We ran optB86b-vdW on LiZnPTe2Se2 (C2, monoclinic) (remark: doubtful: it includes the strain energy of another functional's geometry) and found that its energy of mixing from LiZnPTe4 and LiZnPSe4 in the I-4 structure is 4.531 meV/atom.